Calculated properties

r2SCAN+rVV10 predicts that Al1 In1 Se2 (No. 15) has a me* (DOS) of 0.28 m_0, a Nc at 300 K of 3.8e+18 per cm³, an energy offset of the second conduction band from the first of 2.56 eV, a hole effective mass mp* of 0.44 m_0, a mdh* of 0.71 m_0 and an effective density of states at the valence band edge at 300 K of 1.5e+19 per cm³. r2SCAN predicts that Ba2YF7 (P21/c) has a volume of 16.6 Å³/atom.